[r2SCAN] HfC [Fm-3m], dissolved Al, rich limits set by the pure elements or spontaneous vacancies, ignoring other compounds (remark: this method missed its lab check): equilibrium activation energy for diffusion by the C vacancy mechanism, relative to its most stable site (Hf-rich limit) = 3.54 eV, equilibrium activation energy for diffusion by the C vacancy mechanism, relative to its most stable site (C-rich limit) = 7.88 eV
[r2SCAN] WC [P-6m2], dissolved Au, rich limits set by the pure elements or spontaneous vacancies, ignoring other compounds (remark: this method missed its lab check; this route is in doubt): equilibrium activation energy for diffusion by the C vacancy mechanism, relative to its most stable site (W-rich limit) = 9.36 eV, equilibrium activation energy for diffusion by the C vacancy mechanism, relative to its most stable site (C-rich limit) = 10.74 eV